First-principles data

With r2SCAN+rVV10, we obtain for beta-strontium uranate a crystallographic density Dx of 7.32 g/cm³, a signed distance to the hull of all other phases (positive above) of 33 meV atom⁻¹ and an E_coh of 6.69 eV atom⁻¹. Calculations on the (100) surface of CuAu-ordered GaAlAs2 (P-4m2) with HSE06, with the vacuum from r2SCAN+rVV10 yield an ionization potential from the HSE06 hybrid functional of 5.54 eV and a depth of the HSE06 conduction band edge below the vacuum level at the most stable surface of 3.57 eV.